Within r2SCAN meta-GGA, the (11-20) surface plane of Ru5Co3 (space group P3m1) (6.6 Å thick film) is found to have a magnetization M of 1.09 μB per atom.